First-principles data

Y2Al2SiGe (space group #38) (1/1 SL) was studied in DFT (PBE), where its mean distance from Ge to its 9 nearest neighbours equals 2.874 Å.